Simulation summary

[DFT-r2SCAN] FeRuIr4 (P2/m): net spin moment = 0.51 Bohr magnetons per atom